DFT results

DFT-r2SCAN predicts that the (010) CrN3TiZr surface [Imm2] (6.6 Å thick layer) has a magnetic moment per atom of 0.42 μ_B/atom.
DFT-PBE gives the (11-20) surface of CoPtCu [P3m1] (6.6 Å film) a magnetic moment per atom of 0.73 μ_B/atom.
r²SCAN+rVV10 predicts that a sheet of HfZrV2S8 has a magnetic moment per atom of 0.17 μ_B/atom.
DFT-r2SCAN predicts that Nb2O8VW [Cmm2] (remark: not the ground state) has a magnetic moment per atom of 0.24 μ_B/atom.
vdW-DF2 predicts that the (110) CoMn2Pd surface [P4/mmm] (6.2 Å thick layer) has a magnetic moment per atom of 2.22 μ_B/atom.
DFT-r2SCAN gives the (111) L12-ordered Fe3Pt surface (6.5 Å thick layer) a magnetic moment per atom of 2.34 μ_B/atom.
rev-vdW-DF2 gives a 2D form of CdI2-type Br2Fe (2L) a magnetic moment per atom of 1.33 μ_B/atom.
DFT (LDA) predicts that the (11-20) CrTe2Zn surface [R-3m] (7.9 Å thick layer) (remark: not the ground state) has a magnetic moment per atom of 0.94 μ_B/atom.